Computed values

At the r2SCAN+U level, MgTi14O25 (space group C2/c) shows an electric field gradient V_zz at Mg of -0.33 ×10²¹ V/m², an EFG asymmetry parameter η at the Mg site of 0.21, an absolute value of the nuclear quadrupole coupling constant of magnesium of 1.61 MHz and a highest Mg NQR frequency of 0.478 MHz.